| Formula | Space group | Case | Theory | Lattice thermal conductivity within one 100 nm grain (a) [W/(m K)] | Lattice thermal conductivity within one 100 nm grain (b) [W/(m K)] | Lattice thermal conductivity within one 100 nm grain (c) [W/(m K)] |
|---|---|---|---|---|---|---|
| monoclinic Nd$_2$CoPtO$_6$ | P2$_1$/c, monoclinic | at 300 kelvin | r2SCAN+U | 3.5 | 3.5 | 4.0 |
| orthorhombic HgP$_2$ | Pna2$_1$, orthorhombic | at 300 kelvin | r2SCAN | 0.90 | 0.75 | 1.5 |
| orthorhombic TiOBr (titanium oxybromide) | Pmmn, orthorhombic | at 300 kelvin | r2SCAN+U+rVV10 | 7.7 | 11 | 0.62 |
| gugiaite (Ca$_2$BeSi$_2$O$_7$) | - | at 300 kelvin | r2SCAN | 3.1 | 3.1 | 2.3 |
| InPSe3S | P1, No. 1 | 600 K | r2SCAN+rVV10 | 0.78 | 0.77 | 0.87 |
| T′-neodymium cuprate | I4/mmm, tetragonal | at 300 kelvin | r2SCAN | 6.4 | 6.4 | 3.2 |
| monoclinic SnHPO$_3$ (tin(II) phosphite) | Cc, monoclinic | at 300 kelvin | r2SCAN+rVV10 | 1.6 | 0.92 | 1.9 |
| triclinic Gd$_3$AlCrS$_7$ | P1, triclinic | at 300 kelvin | r2SCAN | 1.1 | 0.81 | 0.82 |